Simulation summary

Interstitial N (N_{i}) diffusion in cobalt monosilicide (CoSi) (No. 198) (highest saddle point along the three-dimensional migration path, N adjacent to 3 Si and 3 Co) was studied in DFT-r2SCAN, where its shortest N-Si distance equals 1.74 Å, its shortest N-Co distance equals 1.84 Å, its distance of N from the nearest ideal Si site equals 1.46 Å and its length of N's hop equals 1.43 Å.